First-principles data

At the PBEsol level, ZnAg2SiO4 (I-4) shows a calculated width of the largest electronic gap close to EF of 0.263 eV and a calculated energy of the lowest unoccupied state relative to the highest occupied state of 0.263 eV. According to mBEEF, a Nb atom occupying an Al lattice site (Nb_{Al}) in CsCl-type iron monoaluminide (1 out of 16) (remark: doubtful: it includes the strain energy of another functional's geometry) has an energy of substitution of -1.3 eV. According to PBEsol, the (10-11) surface of Mo6Ni7 (R-3m) (8.0 Å film) has a specific surface energy of 3.1 J/m². At the HSE06 level, the (110) surface of Mg5ZnO6 (P-4m2) (7.9 Å film) shows an average distance from each atom to its closest neighbor of 1.895 angstrom, a vertical distance between the film's topmost and bottommost nuclei of 5.883 angstrom and a minimum atomic pair distance r_min of 1.820 angstrom. According to rev-vdW-DF2, L12 titanium trialuminide(111) surface (film thickness 11.4 Å) has a work function φ of 4.5 eV. At the HISS level, NbVAu10 (C2/m) (remark: not the ground state) shows a calculated E_gap of 0.0 eV. At the PBEsol level, the (11-20) surface of Ta2NbCN2 (P3m1) (5.9 Å film) shows a density of states within about 0.2 eV of the Fermi energy of 0.580 states/eV per atom. According to HSEsol, a neutral B vacancy defect (Vac_{B}) in BN (boron nitride) (F-43m) (supercell size: 54 atoms) has a calculated width of the largest electronic gap close to EF of 2.991 eV, a calculated energy of the lowest unoccupied state relative to the highest occupied state of 1.102 eV, a M_tot per cell of 2.999 μ_B and a maximum site-projected spin moment of 0.486 μ_B. Measurements on undoped BN (cubic, F-43m) find a band gap of 6.0 eV (uncertainty 0.5 eV, X-ray emission spectra). At the r²SCAN level, Ir4AlIn2Sn3 (P2/m) shows a formation energy from the elements of -0.3 eV atom⁻¹. According to HSE06, Ga2MgSe2Te2 (C2) has a VRH shear modulus G of 18.60 GPa, a VRH-averaged elastic modulus E of 46.87 GPa, a ν (Hill average) of 0.260, a polycrystalline P-wave velocity of 3.489 km s⁻¹, a transverse sound velocity vt of the polycrystalline aggregate of 1.986 km s⁻¹ and an elastic Debye temperature θD of 213.9 K. According to rev-vdW-DF2, ZnCdS2(110) surface (Pmn2_1) (film thickness 3.4 Å) has a VBM depth below vacuum of 6.0 eV. At the HISS level, Pt4Ti4Ge3Si (R3m) shows a calculated width of the largest electronic gap close to EF of 1.766 eV and a calculated energy of the lowest unoccupied state relative to the highest occupied state of 1.766 eV. According to HSE06, NiPt2(001) surface (I4/mmm) (film thickness 11.0 Å) has a calculated E_gap of 0.0 eV. At the r²SCAN level, CdMgSe2(11-20) surface (R-3m) (film thickness 3.9 Å) shows a specific surface energy of 0.5 J/m². At the HSE06 level, a neutral H interstitial (H_{i}) in Rh2LaP2 (P3_221) (30-atom supercell, referenced to the pure elements) (remark: doubtful: it includes the strain energy of another functional's geometry) shows an energy of formation of 0.5 eV. According to PET-OMat-S (machine-learned potential), Nb2Cr2C3Si (P3m1) has a VRH shear modulus G of 111.3 GPa, a VRH-averaged elastic modulus E of 283.7 GPa, an elastic constant C11 of 338.6 GPa, an elastic constant C12 of 127.2 GPa, an elastic constant C13 of 156.3 GPa and an elastic constant C33 of 328.2 GPa. According to r²SCAN, a neutral B interstitial (B_{i}) in GaPd4Y5 (P4/mmm) (40-atom supercell, referenced to the pure elements) has an energy of formation of 0.8 eV. At the PET-OMat-S (machine-learned potential) level, Zn3Ca2Sr2 (R-3m) shows a volume of 32 Å3/atom. According to PBEsol, HgSiS (Pmn2_1) has a lattice parameter a of 3.285 angstrom, a unit cell dimension b of 7.348 angstrom, a lattice parameter c of 5.141 angstrom, a crystal density of 6.978 g cm⁻³, an average distance from each atom to its closest neighbor of 2.523 angstrom and an average bond length from Si to its 3 closest atoms of 2.338 angstrom. According to r²SCAN, a Sn atom occupying an Al lattice site (Sn_{Al}) in AlAg2Ca5 (Fmmm) (1 out of 4) has an energy of substitution of -1.5 eV. At the r²SCAN level, SnHg2GeP4 (I-4) shows a formation energy from the elements of 0.0 eV atom⁻¹. At the r2SCAN+SOC level, AuNbTi(001) surface (P4/nmm) (film thickness 9.2 Å) shows a work function φ of 4.7 eV. According to PBEsol, an Au atom occupying a Hg lattice site (Au_{Hg}) in ZnHgMgS3 (C2) (1 out of 5) (remark: doubtful: it relaxed to a cell whose proportions differ from the given one's by over 8%) has an energy of substitution of 1.3 eV. At the AM05 level, Mo2CaO4 (Cmcm) shows a density of states within about 0.4 eV of the Fermi energy of 0.299 states/eV per atom.